{"formula": "TiO2-II", "case": "+1% uniaxial strain along [001]", "xc": "GFN1-xTB (tight binding)", "lowest optical phonon at the zone centre (negative if imaginary) [cm⁻¹]": 135.1}
{"formula": "Pd3As", "sg": "I-4", "case": "+2% biaxial strain in the (001) plane, other dimensions held", "xc": "PET-MAD-S 1.6 (machine-learned potential)", "energy relative to the unstrained cell [meV/atom]": 10.79, "mean in-plane stress, positive in tension [GPa]": 5.341}
{"formula": "SnHfS2Se2", "case": "atomically thin sheet", "xc": "r²SCAN", "mean distance to the nearest neighbour [Å]": 2.579, "height between the outermost atoms [Å]": 3.030, "lattice constant a [Å]": 3.718, "lattice constant b [Å]": 6.540, "mean distance from the Hf site to its 6 nearest neighbours [Å]": 2.624}
{"formula": "Sn2Ge5Si", "sg": "I-42m", "case": "+1% biaxial strain in the (001) plane", "xc": "LDA", "volume [Å³ per atom]": 24.4}
{"formula": "AlAsO4", "sg": "I-4", "xc": "HSE06@PBE", "calculated smallest direct gap [eV]": 6.200}
{"formula": "Ge2Sb2Te5", "sg": "Cm", "xc": "LAK", "remark": "doubtful: it includes the strain energy of another functional's geometry", "formation energy [eV per atom]": 0.05, "observed": "Ge2Sb2Te5 (layered tetradymite-like, P-3m1): formation enthalpy -96.16 kJ/mol, or -0.1107 eV/atom (298 K, silver-saturated, extrapolated from 455-505 K, EMF of galvanic cells)"}
{"formula": "Mn3CoN", "sg": "R3m", "xc": "GGA-PBE", "net magnetic moment [μB per atom]": 0.97}
{"formula": "CsCuI3", "sg": "P63/mmc", "xc": "MACE-MPA-0 (machine-learned potential)", "formation energy [eV per atom]": -0.79}
{"formula": "BaSrHfTiO6", "sg": "Pmmm", "case": "-3% uniaxial strain along [001]", "xc": "PBE0+D3(BJ)", "calculated band gap [eV]": 4.63}
{"formula": "ZrGe4SiN8", "sg": "R3m", "xc": "HSE06@PBE", "calculated band gap [eV]": 3.05}
{"formula": "Gd2AuAs4", "sg": "P-4m2", "xc": "SevenNet-0 (machine-learned potential)", "lowest optical phonon at the zone centre (negative if imaginary) [cm⁻¹]": -59.17}
{"formula": "orthorhombic perovskite SrRuO3", "case": "+2.4% biaxial strain in the (100) plane, other dimensions held", "xc": "PET-OMat-S (machine-learned potential)", "energy relative to the unstrained cell [meV/atom]": 16.10, "mean in-plane stress, positive in tension [GPa]": 8.167}